DFT results

largely disordered Lu3Cu gate on HfO2, with 4.5 interfacial O atoms per nm²; r2SCAN (remark: a learned potential made the glass; this method failed its lab check); effective work function: 3.381 eV
crystalline MoTiN2 gate on HfSiO4, with 7 interfacial O atoms per nm²; r2SCAN (remark: a learned potential made the glass; this method failed its lab check); effective work function: 6.005 eV